Simulation summary

Pt$_2$MgCoO$_4$ (space group P2/m, #10) was studied in PBE+rVV10L, where its net magnetic moment equals 0.03 μB per atom.
Co$_2$CuSn (space group F$\bar{4}$3m, #216) (at 1.5 GPa) was studied in DFT (LDA), where its net magnetic moment equals 0.57 μB per atom.
Within rSCAN, Pb$_2$BiVO$_6$ (space group P4/mmm, #123) (remark: not the ground state) is found to have a net magnetic moment of 0.10 μB per atom.
TiNbO$_4$ (space group I$\bar{4}$m2, #119) (+2.4% biaxial strain in the (001) plane) was studied in RPBE, where its net magnetic moment equals 0.10 μB per atom.
Within HSEsol, CrGaS$_2$I$_2$ (space group Pmm2, #25) is found to have a net magnetic moment of 0.50 μB per atom.
Sr$_2$MnGe$_2$O$_8$ (space group P4bm, #100) was studied in PBE+U, where its net magnetic moment equals 0.23 μB per atom.
manganese dioxide (space group Fd$\bar{3}$m, #227) (spins ferromagnetic) was studied in WC, where its net magnetic moment equals 1.00 μB per atom.
Within HSEsol, CrRu4NbN6 (space group P-3m1) is found to have a net magnetic moment of 0.08 μB per atom.
PbCaFeNbO6 (space group F-43m) was studied in DFT (PBE) (remark: doubtful), where its net magnetic moment equals 0.26 μB per atom.
Within DFT (PBEsol), Ba$_2$MnCdO$_4$ (space group P4/mmm, #123) (+1.2% biaxial strain in the (001) plane) is found to have a net magnetic moment of 0.00 μB per atom.
Sr$_3$Co$_4$Ga$_4$ (space group I$\bar{4}$3m, #217) was studied in DFT (PBE), where its net magnetic moment equals 0.15 μB per atom.
inverse spinel ferroferric oxide (+1.6% biaxial strain in the (001) plane) was studied in DFT (PBE), where its net magnetic moment equals 0.57 μB per atom. As measured, unstrained Fe3O4 (inverse spinel, Fd-3m) has a saturation moment per atom of 0.586 μB (low temperature).